r2SCAN+rVV10//rev-vdW-DF2 run on reaction Si2H6* → 2 SiH3* on Ni/Si-terminated NiSi(111) precovered with 1.3 iPr-amd per nm², 1.54 nm² cell, iPr-amd: N,N'-diisopropylacetamidinate (remark: the same calculation in rev-vdW-DF2 missed its lab check on clean surfaces' barriers) finished: reverse reaction barrier with respect to separately adsorbed products = 1.81 eV
r2SCAN molecular dynamics run on (111)-oriented copper with 9.1 × 10¹⁴ fluorine atoms/cm² added to its bare surface, recoil ejection of Cu from the surface, kick along the outward normal to the Cu atom, which has 9 Cu-Cu and 2 Cu-F bonds to the surface and lies 1.33 Å below the highest atom, 0.66 nm² cell at 0 K, one trajectory after a recoil of 5.908 eV (remark: may be off, as the trajectory didn't conserve energy well) finished: perpendicular kinetic energy E⊥ of Cu at 112.27 fs = 1.52 eV, perpendicular kinetic energy E⊥ of Cu at 135.15 fs = 1.08 eV, perpendicular kinetic energy E⊥ of Cu at 167.84 fs = 0.71 eV